First-principles data

* unsupported (-111) nanosheet comprising 6 cationic layers of m-Hf0.5Zr0.5O2 (P21/c), Hf and Zr in alternate planes, 2×1 cell, bare, doped with 2 Y for Hf and 1 O vacancy per 88 Å² cell, dopants in the second cation layer: PBEsol on r2SCAN+rVV10 geometries (remark: not checked against measurements; includes a move of the O vacancy to the surface) dopant solution energy (bixbyite Y2O3 consumed, monoclinic HfO2 formed) 0.425 eV per Y, change in the vacuum level difference across the slab relative to the undoped slab (surface closer to the dopants minus surface farther away) -0.29 eV
* a free-standing (100) film of 6 cation layers cut from polar orthorhombic (Pca21) HfO2, polar axis c, 1×2 cell, bare, doped with 1 Y for Hf and 1 interstitial H per 51 Å² cell, dopants in the outermost cation layer: LDA on r2SCAN+rVV10 geometries (remark: not checked against measurements; the doped film is only metastable) doping energy with bixbyite Y2O3 and H2O as reservoirs and monoclinic HfO2 as product phase -1.723 eV per Y, change in the vacuum level difference across the slab relative to the undoped slab (surface closer to the dopants minus surface farther away) -1.33 eV
* free-standing (110)-cut membrane of rutile-structured GeO2 (P42/mnm) comprising 6 cationic layers, 2×1 cell, bare, 2 Y_Ge + 1 V_O per 36 Å² cell, dopants in the second cation layer: PBEsol on r2SCAN+rVV10 geometries (remark: not checked against measurements) solution energy (taking up bixbyite Y2O3 and giving off rutile GeO2) 1.075 eV per Y, change in the vacuum level difference across the slab relative to the undoped slab (surface closer to the dopants minus surface farther away) -0.42 eV